Simulation summary

r²SCAN run on rhombohedral ordered In0.5GaAl0.5O3 (space group R3, no. 146), neutral point defect V(In), 40-atom host supercell finished: total magnetization of the cell = 3 μB, maximum site-projected spin moment = 0.509 μB
PBEsol run on PdNi (space group P-6m2), Au substituting for Ni, 1 in 18 (remark: doubtful) finished: total magnetization of the cell = 16.2 μB
AM05 run on triclinic NbO5V (space group P1, no. 1), neutral point defect v(O) (next to 1 Nb and 2 V), 28-atom host supercell finished: total magnetization of the cell = 2 μB, maximum site-projected spin moment = 0.528 μB
PBE+D3 run on zinc-blende gallium phosphide, neutral point defect V(Ga), 32-atom host supercell (remark: doubtful: the moment doesn't fit the electron count, so bands are partly filled on this k-mesh) finished: total magnetization of the cell = 1.888 μB, maximum site-projected spin moment = 0.335 μB
PBEsol run on rhombohedral ordered PbS0.5Se0.5 (space group R-3m, no. 166), point defect P(S), 25% P-doped (remark: doubtful) finished: total magnetization of the cell = 0.000 μB, maximum site-projected spin moment = 0.000 μB
AM05 run on wurtzite beryllium telluride, neutral point defect V(Be), 48-atom host supercell (remark: doubtful) finished: total magnetization of the cell = 0.442 μB, maximum site-projected spin moment = 0.042 μB
PBE run on hexagonal MoSSe (space group P-6m2, no. 187), neutral point defect V(Mo) (next to 6 S), 24-atom host supercell (remark: doubtful: the moment doesn't fit the electron count, so bands are partly filled on this k-mesh) finished: total magnetization of the cell = 1.834 μB, maximum site-projected spin moment = 0.255 μB
LAK run on Ga4Al3PAs6 (space group R3m), Ge substituting for Ga (site 1 of 4), 25% Ge (remark: doubtful) finished: total magnetization of the cell = 0.055 μB, maximum site-projected spin moment = 0.018 μB